{"formula": "ZnTe:I (F-43m, [I] = 1.1×10²¹ cm⁻³, 6.25% of the Te sublattice)", "case": "periodic doping, neutral charge state, lattice vectors held at pristine r2SCAN+rVV10 values, SOC off", "xc": "LAK on r²SCAN geometries", "remark": "the same calculation in HSE06 missed its lab check", "computed dopant-induced band-gap change ΔEg between host-derived band edges [eV]": -0.005}